| formula | space group | case | theory | density of electronic states g(E) within roughly 0.2 eV on either side of the Fermi level [states/eV per atom] |
|---|---|---|---|---|
| orthorhombic AsS₂Y₃(100) surface | Immm, No. 71 | film thickness 3.9 Å | HSEsol | 0.623 |